When the elementary step *RuO(Me-amd) → *Ru(Me-amd) + *O over Ru(10-11) (Me-amd: N,N'-dimethylacetamidinate) is calculated with r²SCAN+rVV10//rev-vdW-DF2 (remark: this method puts whole depositions too far uphill), the surface reaction energy ΔE, each adsorbate in its own cell is 0.03 eV. We ran RPBE//r²SCAN+rVV10 on the reaction SiH3* + H* → SiH2* + H2(g) (elimination from an adsorbed fragment; the group's H leaves with the other site's H) at the two atoms of one dimer (Ge-SiH3 and Ge-H) on hydrogen-passivated (2×1) reconstruction of the germanium (001) surface, outside the reaction site (surface cell area 2.56 nm²) (remark: not checked against measurements; a structure isn't fully relaxed; the path's product lies well above the lowest) and found that its energy of reaction to the separated products is 2.06 eV and its ΔE_des of the gaseous product is -0.01 eV. We ran r²SCAN+rVV10//rev-vdW-DF2 on the bond scission of adsorbed CHCF2 that gives CCF2* and H* on iridium (111) (remark: not checked against measurements) and found that its surface reaction energy ΔE, each adsorbate in its own cell is -0.29 eV. When splitting of CHCCH* into co-products CHC* and CH* on the (110) face of tungsten is calculated with rev-vdW-DF2 (remark: not checked against measurements), the surface reaction energy ΔE, each adsorbate in its own cell is -1.17 eV. When the elementary step *Al(CH3CH(CH2)CH3)2Cl → *Al(CH3CH(CH2)CH3)Cl + *CH3CH(CH2)CH3 over the Al-terminated RuAl (100) facet is calculated with RPBE//rev-vdW-DF2 (remark: this method puts whole depositions too far uphill), the surface reaction energy ΔE, each adsorbate in its own cell is 0.00 eV. We ran HSE06-D3(BJ)//r²SCAN+rVV10 on the reaction Ru(C6H6)(chd) → Ru(C6H6)* + chd (Ru(C6H6)(chd) = (benzene)(1,3-cyclohexadiene)ruthenium) on H-terminated Si(100)-(2×1), one H per surface dimer atom (1.18 nm² surface unit cell) (remark: not checked against measurements) and found that its net reaction energy with reactants and products at infinite separation is 0.13 eV. When the reaction iPrOH → OiPr* + H* (by O-H scission; iPrOH = isopropanol) on amorphous Al2O3 with 7.2 OH per nm² (1.11 nm² cell) is calculated with optB88-vdW//r²SCAN+rVV10 (remark: not checked against measurements; one patch of a glass that a learned potential made; the product is barely a minimum; the slab has a lower form), the reaction energy from the separated reactants to the adsorbed products is -0.69 eV. When the reaction O-H* + Ru(chd)(CO)3 → O-Ru(CO)3(chd·H)* (Ru(chd)(CO)3 = tricarbonyl(1,3-cyclohexadiene)ruthenium) at a full inhibitor layer of bis(dimethylamino)dimethylsilane (bound by SiMe2(NMe2)2 + H* → SiC4H12N* + C2H7N; 2.1 per nm²), less one molecule per cell, on amorphous SiO2 with 4.1 OH/nm² (1.45 nm² surface unit cell) is calculated with rev-vdW-DF2//r²SCAN+rVV10 (remark: not checked against measurements; one patch of a glass that a learned potential made; the reference layer relaxed to a lower form; the slab has a lower form), the reaction energy from the separated reactants to the adsorbed products is 0.05 eV. We ran HSE06-D3(BJ)//r²SCAN+rVV10 on the reaction O-[C5H13O2Si]* + Hf(NMe2)4 → O-Hf(NMe2)3* + [C5H13O2Si]NMe2* (Hf(NMe2)4 = tetrakis(dimethylamido)hafnium) at a full inhibitor layer of trimethoxy(propyl)silane (bound by Si(nPr)(OMe)3 + H* → SiC5H13O2* + CH4O; 2.3 per nm²), less one molecule per cell, on hydroxylated monoclinic ZrO2(-111), with 4.5 bridging OH per nm² (1.33 nm² cell) (remark: not checked against measurements) and found that its reaction energy from the separated reactants to the adsorbed products is -0.19 eV. When the reaction SiCH3* + H* → CH4* + Si* on Si-terminated C49-TiSi2(021) (axes a < c < b) is calculated with optB88-vdW//rev-vdW-DF2 (remark: not checked against measurements), the surface reaction energy ΔE, each adsorbate in its own cell is 0.44 eV. When the reaction Ge (second layer) + Si (top layer) → Ge (top layer) + Si (second layer) (direct exchange between the top two layers; the two bonded atoms swap places directly, with no adatom or vacancy to help) on H-covered Si(001)-2×1, strained by +1.5% in its plane (2.44 nm² cell) is calculated with HSE06-D3(BJ)//r²SCAN+rVV10 (remark: not checked against measurements; a bare dimer is flat rather than buckled in some state; on this stretched face a flat dimer may be lower), the E_rxn is 0.11 eV. When the reaction Ni(Cp)* + H* → Ni* + CpH* on Al/Ni-terminated NiAl(110) is calculated with optB88-vdW//rev-vdW-DF2 (remark: this method puts whole depositions too far uphill), the surface reaction energy ΔE, each adsorbate in its own cell is 1.69 eV. We ran rev-vdW-DF2 on the reaction Ru(dmbd)(CO)3* → Ru(CH3C(CH2)C(CH2)CH2)(CO)3* + H* on Ru/Si-terminated CsCl-type RuSi(110) (dmbd: 2,3-dimethylbutadiene) (remark: this method puts whole depositions too far uphill) and found that its surface reaction energy ΔE, each adsorbate in its own cell is -1.14 eV. We ran rev-vdW-DF2 on the splitting of adsorbed CH3C(CH)CH2 into adsorbed CH3C(CH)CH and one hydrogen adatom on the nitrogen-terminated (10-11) plane of epsilon-phase TaN (remark: not checked against measurements) and found that its surface reaction energy ΔE, each adsorbate in its own cell is -0.62 eV. When the reaction Mo(N(CH3)2)3N* → Mo(N(CH3)2)3* + N* on Mo/N-terminated β-Mo2N(001) is calculated with RPBE//rev-vdW-DF2 (remark: this method puts whole depositions too far uphill), the surface reaction energy ΔE, each adsorbate in its own cell is 0.00 eV. When the reaction TiH(NH)F* → Ti(NH)F* + H* on N/Ti-terminated TiN(100) is calculated with r²SCAN+rVV10//rev-vdW-DF2 (remark: this method puts whole depositions too far uphill), the surface reaction energy ΔE, each adsorbate in its own cell is 0.96 eV. We ran optB88-vdW//rev-vdW-DF2 on CHCHCHCHCH_ads → CHCHCHCCH_ads + H_ads on silicon-terminated TaSi2(10-12) (remark: not checked against measurements) and found that its surface reaction energy ΔE, each adsorbate in its own cell is -0.10 eV. When the bond scission of adsorbed CH3O that gives CH3* and O* on copper (111) is calculated with rev-vdW-DF2 (remark: not checked against measurements), the surface reaction energy ΔE, each adsorbate in its own cell is 0.60 eV. When the reaction B-C + HF → B-F + H-C of one molecule with one B-C bond in a-SiBCN containing 8 at.% H (Si28B24N54C8H10 cell) (at one 1.64 Å bond picked for a low product, with the attacked B bonded to 1 N and 2 C, and the leaving C to 2 B and 2 Si at angles of 91°, 117° and 121° to the bond) is calculated with rev-vdW-DF2 on r²SCAN+rVV10 geometries (remark: the same calculation in r2SCAN+rVV10 missed its lab check on reaction energies; the glass is a bond-switching model; this glass's gap and easiest reactions may be those of defects; the molecule splits at another bond first), the product-state energy with the free molecule plus empty glass as the zero of energy (negative = more stable) is -2.11 eV. When Pt(CH2CHCH2)(CH2CHCH)(ads) → Pt(CH2CHCH2)(ads) + CH2CHCH(ads) on PtSi(011) with Si termination, axes b < a < c is calculated with RPBE//rev-vdW-DF2 (remark: this method puts whole depositions too far uphill), the surface reaction energy ΔE, each adsorbate in its own cell is -0.34 eV. We ran r²SCAN+rVV10 on the reaction Hf(NMe2)4 → C8H23HfN4* + H* (by C-H scission; Hf(NMe2)4 = tetrakis(dimethylamido)hafnium) at a full inhibitor layer of acetic acid (bound by AcOH → C2H3O* + O* + ½ H2; 3.9 per nm²) on bare Mo(110) (1.54 nm² cell) (remark: not checked against measurements; a product has no bond to the surface, and might desorb) and found that its reaction energy from the separated reactants to the adsorbed products is -0.32 eV. We ran HSE06-D3(BJ)//r²SCAN+rVV10 on the reaction [C6H6N]* + Hf(NMe2)4 → NMe2* + [C6H6N]Hf(NMe2)3 (Hf(NMe2)4 = tetrakis(dimethylamido)hafnium) at a full inhibitor layer of aniline (bound by aniline + OH* → C6H6N* + H2O; 3.6 per nm²), less one molecule per cell, on wurtzite CoO(0001) with 5.7 bridging OH per nm² (a model of native cobalt oxide) (1.40 nm² surface unit cell) (remark: not checked against measurements; in the adsorbed product the ligand only bridges to the surface) and found that its reaction energy from the separated reactants to the adsorbed products is -1.16 eV. We ran RPBE//rev-vdW-DF2 on the reaction BF* → B* + F* on Rh(111) (remark: not checked against measurements) and found that its surface reaction energy ΔE, each adsorbate in its own cell is 2.21 eV. We ran r²SCAN+rVV10//rev-vdW-DF2 on the reaction CCCC* → 2 C2* on Al/Ir-terminated IrAl(110) (remark: not checked against measurements) and found that its surface reaction energy ΔE, each adsorbate in its own cell is -0.83 eV. When Co(CH3CH(CH3)NCHCNCH(CH3)CH3)* → Co* + CH3CH(CH3)NCHCNCH(CH3)CH3* on the Si-terminated CoSi2(111) surface is calculated with RPBE//rev-vdW-DF2 (remark: this method puts whole depositions too far uphill), the surface reaction energy ΔE, each adsorbate in its own cell is 0.13 eV. We ran rev-vdW-DF2 on r²SCAN+rVV10 geometries on the reaction Si-CH3 + HF → Si-F + CH4 of one molecule with one Si-CH3 bond in non-crystalline SiCN hydrogenated to 39 at.% H (cell formula Si36N22C28H54) (single representative site, Si-C length 1.87 Å, attacked Si coordination 1 H + 3 C, leaving C coordination 3 H + 1 Si, angles at C of 105, 113 and 114 deg to the bond) (remark: the same calculation in r2SCAN+rVV10 missed its lab check on reaction energies; the glass is a bond-switching model) and found that its net reaction energy (zero at infinitely separated molecule and glass, byproduct evolved as free gas, exothermic negative) is -1.53 eV. We ran optB88-vdW//r²SCAN+rVV10 on the reaction O-[C6H11]* + Ru(EtCp)2 → O-Ru(EtCp)* + [C6H11]EtCp (Ru(EtCp)2 = bis(ethylcyclopentadienyl)ruthenium) at a full inhibitor layer of 3-hexyne (bound by hexyne + H* → C6H11*; 2.7 per nm²) on amorphous TiO2 with 4.1 OH/nm² (1.46 nm² surface unit cell) (remark: not checked against measurements; one patch of a glass that a learned potential made; the separated products may be too high) and found that its net reaction energy with reactants and products at infinite separation is 1.81 eV. When the reaction SiBr2I2* → SiBrI2* + Br* on Si-terminated tetragonal MoSi2(112) is calculated with r²SCAN+rVV10//rev-vdW-DF2 (remark: not checked against measurements; an adsorbate has partly split), the surface reaction energy ΔE, each adsorbate in its own cell is -0.73 eV. We ran rev-vdW-DF2 on bond cleavage in CHNH* to yield CH* and NH* on the Si-terminated TiSi(210) slab (bulk cell with b < c < a) (remark: not checked against measurements) and found that its surface reaction energy ΔE, each adsorbate in its own cell is -0.85 eV. When the reaction [C4H12NSi]* + Ru(tmm)(CO)3 → [C4H12NSi]Ru(tmm)(CO)2* + CO (Ru(tmm)(CO)3 = tricarbonyl(trimethylenemethane)ruthenium) at a full inhibitor layer of bis(dimethylamino)dimethylsilane (bound by SiMe2(NMe2)2 + H* → SiC4H12N* + C2H7N; 2.0 per nm²) on β-Si3N4(0001) with 6.0 OH and 6.0 NH per nm² (1.50 nm² cell) is calculated with ωB97M-V//r²SCAN+rVV10 (remark: not checked against measurements; the slab has a lower form), the reaction energy from the separated reactants to the adsorbed products is 0.48 eV and the net reaction energy with reactants and products at infinite separation is 0.62 eV. We ran optB88-vdW//rev-vdW-DF2 on breakdown of SiClN(CH3)2 already adsorbed on Ni/Si-terminated NiSi(111) into N(CH3)2* and SiCl* (remark: not checked against measurements; the surface itself rearranges) and found that its surface reaction energy ΔE, each adsorbate in its own cell is -0.30 eV. When the reaction CCHCHCHC* → CHCHCHC* + C* on Al-terminated θ-CuAl2(001) is calculated with RPBE//rev-vdW-DF2 (remark: not checked against measurements), the surface reaction energy ΔE, each adsorbate in its own cell is 0.81 eV.